Computed values

| compound | case | theory | remark | result |
|---|---|---|---|---|
| Sb-doped SiGe (F-43m, 7.3×10²⁰ cm⁻³, 3.12% of Si sites substituted) | ordered alloy, periodic array of neutral dopants, at the undoped r2SCAN lattice, site symmetry -43m | r2SCAN | not checked against measurements | average Sb nearest-neighbor distance 2.611 Å; magnitude of the Sb off-centring from the lattice site 0.00 Å; average first-shell distance around the replaced atom in the undoped lattice 2.402 Å |
| SnO2 (space group P42/mnm) with 3.12% of the Sn atoms replaced by Sb (8.6×10²⁰ cm⁻³) | periodic array of neutral dopants, at the undoped r2SCAN lattice, site symmetry mmm | r2SCAN | not checked against measurements | average Sb nearest-neighbor distance 2.005 Å; shortest nearest-neighbour bond length at the antimony atom 2.002 Å; largest distance from Sb to a nearest neighbor 2.007 Å; magnitude of the Sb off-centring from the lattice site 0.00 Å; average first-shell distance around the replaced atom in the undoped lattice 2.064 Å |
| β-Ga2O3 (C2/m) with Sb on 1.67% of the Ga sites (6.3×10²⁰ cm⁻³) | periodic array of neutral dopants, site beside 6 O, at the undoped r2SCAN lattice, site symmetry m | r2SCAN | not checked against measurements; another form is close in energy, and other methods may prefer it | average Sb nearest-neighbor distance 2.222 Å; shortest nearest-neighbour bond length at the antimony atom 2.170 Å; largest distance from Sb to a nearest neighbor 2.297 Å; magnitude of the Sb off-centring from the lattice site 0.13 Å; average first-shell distance around the replaced atom in the undoped lattice 1.998 Å; mean normal strain (εxx + εyy + εzz)/3 on freeing the cell 0.308 % |
| 4.5×10²⁰ cm⁻³ Sb-doped SiC (polytype 3C, F-43m, Si-site dopant fraction 0.926%) | periodic array of neutral dopants, at the undoped r2SCAN lattice, site symmetry -43m | r2SCAN | not checked against measurements | average Sb nearest-neighbor distance 2.064 Å; magnitude of the Sb off-centring from the lattice site 0.00 Å; average first-shell distance around the replaced atom in the undoped lattice 1.887 Å |